With GFN1-xTB (tight binding), we obtain for PbSi2Ge2C5 (No. 160) an electron effective mass of 0.61 m_e.